HSE06+D3 predicts that ScClIBr [C2] has a cell volume per atom of 34.3 Å³ per atom.

r2SCAN+D3(BJ) gives BClBrI [P21/m] (at 1 GPa) a cell volume per atom of 29.3 Å³ per atom.

MACE-MPA-0+D3(BJ) (machine-learned potential) gives beta-calcium nitride a cell volume per atom of 17.6 Å³ per atom.

DFT (LDA) predicts that AuSnBi [F-43m] has a cell volume per atom of 26.0 Å³ per atom.